When Be (Im-3m) is calculated with AM05 (remark: doubtful: it includes the strain energy of another functional's geometry), the energy relative to the hcp structure is 94.76 meV/atom.

When body-centered cubic Co is calculated with MEAM (force field), the energy relative to the hcp structure is 47.30 meV/atom.

We ran DFT-LDA on face-centered cubic Cd (remark: doubtful: it includes the strain energy of another functional's geometry) and found that its energy relative to the hcp structure is 19.68 meV/atom.

When Sc (P6/mmm) is calculated with WC (remark: doubtful: it includes the strain energy of another functional's geometry), the energy relative to the hcp structure is 57.41 meV/atom.

When Ru (Fm-3m) is calculated with AM05 (remark: doubtful), the energy relative to the hcp structure is 129.6 meV/atom.

When body-centered cubic Ti is calculated with GFN1-xTB (tight binding), the energy relative to the hcp structure is 132.4 meV/atom.

When Hf (Fm-3m) is calculated with rSCAN (remark: doubtful: it includes the strain energy of another functional's geometry), the energy relative to the hcp structure is 84.96 meV/atom.

When Mg (R-3m) is calculated with EAM (force field), the energy relative to the hcp structure is 0.37 meV/atom.